{"formula": "tetragonal Cu3BiS4", "sg": "No. 121", "xc": "mBEEF", "density of states within about 0.2 eV of the Fermi level [states/eV per atom]": 0.627}